Simulation summary

| formula | space group | case | theory | remark | result |
|---|---|---|---|---|---|
| Cu₃Al | I4/mmm | on the lattice of Co3Al | HSE06 | - | wavenumber of the lowest-lying optical phonon at the Brillouin zone centre (negative if imaginary) 170.8 1/cm |
| LaLu₃S₄TeSe | P1 | - | PET-OMAD-S (machine-learned potential) | - | bulk modulus B 42 GPa |
| Ru₅Ge | P2/m | +2% uniaxial strain along [010] | PBEsol | doubtful: it relaxed to a cell whose proportions differ from the given one's by over 8% | average DOS within approximately ±0.2 eV of the Fermi level 1.058 states/eV per atom; E_strained − E_unstrained 4.197 meV/atom; σ (uniaxial, tension positive) 5.056 GPa |
| GeNbSi₂C₃Sn | Cm | - | PET-MAD-S 1.6 (machine-learned potential) | - | bulk modulus B 138 GPa |
| Nb₂Zr₄B₃C | C2 | - | HSE06 | - | average DOS within approximately ±0.2 eV of the Fermi level 0.475 states/eV per atom |
| KLi₂As | Pmmn | - | HSE06 | - | formation energy from the elements -0.68 eV per atom |
| silver(II) fluoride | P2₁/c | -0.5% biaxial strain in the (001) plane | PET-OMat-S (machine-learned potential) | - | wavenumber of the lowest-lying optical phonon at the Brillouin zone centre (negative if imaginary) 59.05 1/cm |
| Si₃CGe₂ | I-4m2 | -3.6% uniaxial strain along [110] | BLYP | - | atomic volume 18.1 Å³/atom |